First-principles data

| Formula | Case | Functional | Remark | Relative energy referenced to the average of the two adjacent charge states (if positive, not stable at any Fermi level) [eV] |
|---|---|---|---|---|
| low-density amorphous InGaZnO4 (4.75 g/cm³) | O vacancy (charge +1; the missing O was bonded to 2 In and 1 Zn; nearest metals In at 2.1 Å, Zn at 2.4 Å, Zn at 2.8 Å, Zn at 3.7 Å and Ga at 4.0 Å) | DFT-HSE06 | not checked against measurements; a learned potential made the glass | 0.14 |